First-principles data

According to GGA-PBEsol, NaFeP (1 0 1) [No. 129] (16.4 Å film) has a mean distance to the nearest neighbour of 2.407 Å, a distance between the film's outermost nuclei of 15.66 Å and a shortest distance between two atoms of 2.125 Å.

At the r2SCAN+SOC level, O_N (site 3 of 8) in TaNbN2 [No. 156] (12.5% O) shows a density of states within about 0.4 eV of the Fermi level of 0.252 states/eV per atom.

According to r²SCAN, NbMoO4 [No. 119] has a density of states within about 0.4 eV of the Fermi level of 0.268 states/eV per atom.

At the GGA-PBEsol level, Au5Sn [No. 12] (remark: doubtful: two programs disagree under PBEsol) shows an extinction coefficient at 589 nm of 4.194 and a refractive index at 193 nm of 1.572.

At the LDA level, neutral Sn_i in Sr5Sn3 [No. 69] (32-atom cell, Sn-rich) (remark: doubtful: it includes the strain energy of another functional's geometry) shows a formation energy of -0.12 eV.

At the r2SCAN+D3(BJ) level, Cd5ZnSe4Te2 [No. 156] shows a theoretical widest gap near the Fermi level of 0.439 eV and a theoretical gap between filled and empty levels of 0.439 eV.

According to r2SCAN+rVV10, a free-standing 2D crystal of ZrSe2 (zirconium(IV) selenide) [No. 186] (4 layers) has an electron effective mass of 0.40 electron masses.

At the PET-MAD-S 1.6 (machine-learned potential) level, Mg2LaAu4Zn (10-10) [No. 166] (3.9 Å film) shows a surface energy of 1.06 J/m².